Simulation summary

* bilayer of α-In2Se3 (fourfold side down) on α-In2Se3 (fourfold side up) in AcBbA CbBaC stacking, atomic planes listed from the bottom, A/B/C for anions and a/b/c for cations: rev-vdW-DF2 (remark: not checked against measurements; sensitive to the choice of valence shells) energy relative to AcBbA BaAcB stacking -10.55 meV per unit cell, spacing of the atomic planes bounding the van der Waals gap 2.955 angstrom